Formula	Space group	System	Method	Result
(1 1 1)-oriented L12 Ag3In surface	-	9.8 Å film	DFT (PBE)	density of electronic states g(E) within roughly 0.2 eV on either side of the Fermi level 0.418 states/eV per atom
(11-20)-oriented Ga2Al3P4As surface	#160	5.8 Å film	r²SCAN+rVV10	theoretical minimum vertical band gap 0.626 eV
LiCl	#166	Li-site Cd, under +1% of biaxial strain in the (111) plane, 1 in 16	DFT (PBEsol)	net μ_spin per cell 1 μ_B; largest on-site spin moment 0.261 μ_B
(0 0 1)-oriented Co3B surface	#62	10.9 Å film	r²SCAN+rVV10	density of electronic states g(E) within roughly 0.2 eV on either side of the Fermi level 0.729 states/eV per atom; degree of spin polarisation around E_F -56.56 %; largest on-site spin moment 1.820 μ_B